Calculated properties

We ran HSE06 on a substitutional As impurity at the Al site in alpha-Al2O3 (defect charge -3, electron spin 1/2, point symmetry ~C1) (remark: this charge is never the stable one) and found that its net unpaired spin on all aluminum atoms combined is 0.08 electrons, its net unpaired spin on all arsenic atoms combined is 0.53 electrons and its net unpaired spin on all oxygen atoms combined is 0.39 electrons.